First-principles data

Task: estimate the HSE result for a-In-Ga-Zn-O (In:Ga:Zn = 5:1:3) containing an H_i defect (averaged over sites) (remark: a learned potential made the glass; probably too shallow; leaves out levels buried in the valence band, so may be too shallow).
Answer: filled Kohn-Sham level of H relative to the conduction band minimum (charge -1) -1.60 eV

Q: What does HSE06 (relaxed in HSE06) give for H interstitial in amorphous Ga₂O₃ (averaged over sites) (remark: a learned potential made the glass; probably too shallow; leaves out levels buried in the valence band, so may be too shallow)?
A: The filled Kohn-Sham level of H relative to the conduction band minimum (charge -1) is -3.01 eV.

Q: What does HSE give for a-In-Ga-Zn-O (In:Ga:Zn = 2:1:3) containing an H_i defect (averaged over 5 sites, each with 2 Zn neighbours) (remark: a learned potential made the glass; probably too shallow; leaves out levels buried in the valence band)?
A: The filled Kohn-Sham level of H relative to the conduction band minimum (charge -1) is -1.71 eV.

Q: What does HSE give for interstitial hydrogen in amorphous gallium zinc oxide (Ga:Zn = 1:1) (averaged over sites) (remark: a learned potential made the glass; probably too shallow; leaves out levels buried in the valence band, so may be too shallow)?
A: The filled Kohn-Sham level of H relative to the conduction band minimum (charge -1) is -2.41 eV.

Task: estimate the HSE result for a-In-Ga-Zn-O (In:Ga:Zn = 2:1:2) containing an H_i defect (averaged over 4 sites, each with 2 In neighbours) (remark: a learned potential made the glass; probably too shallow; leaves out levels buried in the valence band).
Answer: filled Kohn-Sham level of H relative to the conduction band minimum (charge -1) -1.88 eV

Q: What does r²SCAN give for a-In-Ga-Zn-O (In:Ga:Zn = 4:1:1) containing an H_i defect (averaged over sites) (remark: a learned potential made the glass; probably too shallow; leaves out levels buried in the valence band, so may be too shallow)?
A: The filled Kohn-Sham level of H relative to the conduction band minimum (charge -1) is -0.87 eV.

Q: What does HSE give for interstitial H in amorphous In-Ga-Zn oxide (In:Ga:Zn = 1:4:1) (mean over sites) (remark: a learned potential made the glass; probably too shallow; leaves out levels buried in the valence band, so may be too shallow)?
A: The filled Kohn-Sham level of H relative to the conduction band minimum (charge -1) is -2.45 eV.

Q: What does HSE give for interstitial hydrogen in amorphous indium zinc oxide (In:Zn = 1:5) (averaged over 5 sites, each with 3 Zn neighbours) (remark: a learned potential made the glass; probably too shallow; leaves out levels buried in the valence band)?
A: The filled Kohn-Sham level of H relative to the conduction band minimum (charge -1) is -1.62 eV.